With GGA-PBEsol, we obtain for the (1 0 0) face of Mo3W in C2/m, no. 12 (8.9 Å film) a workfunction of 4.73 eV.

Calculations on InO3Sc in R-3, no. 148 with DFT-LDA (remark: doubtful: it includes the strain energy of another functional's geometry) yield an E_f of -2.91 eV per atom.

Calculations on a neutral vacancy on the C sublattice (site 1 of 2) in CGeSi2 in P3m1, no. 156 (32-atom cell, from the pure elements) with PET-OMat-S (machine-learned potential) yield a ΔE_f of -1.12 eV.

With DFT-LDA, we obtain for a sheet of GeSb2Te4 in R3m (1 layer) a cleavage energy E_cl of 0.39 J/m2.

With LAK, we obtain for B2 RuAl in Pm-3m a N(E) within ~0.4 eV of E_F of 0.689 states/eV per atom.

Calculations on As3Ga2In in I-4m2, no. 119 with HSE03 yield a calculated electronic band gap of 0.73 eV.

With r²SCAN+D3(BJ), we obtain for Mg3Se2Te in Cmc21, no. 36 a mean atomic volume of 28.0 Å³/atom.

Calculations on substitutional Cd in 2H-gold (1 in 36) with PET-OMat-S (machine-learned potential) yield an energy of substitution of -0.65 eV.